{"compound": "Sc1 Si6 Ti2", "space_group": "Cmcm", "system": "(110) surface plane", "method": "the study of adsorption in HSE06+D4 (starting from r2SCAN's structures)", "adsorption energy of Cl by HSE06+D4 [eV]": -2.53, "adsorption energy of OH by HSE06+D4 [eV]": -1.95, "adsorption energy of Cl less that of OH by HSE06+D4 [eV]": -0.58}
{"compound": "Ge1 Ni2 P1", "space_group": "Pbca", "system": "(010) surface plane", "method": "the study of adsorption in HSE06+D4 (starting from r2SCAN's structures)", "adsorption energy of Cl by HSE06+D4 [eV]": -1.19, "adsorption energy of OH by HSE06+D4 [eV]": -0.53, "adsorption energy of Cl less that of OH by HSE06+D4 [eV]": -0.66}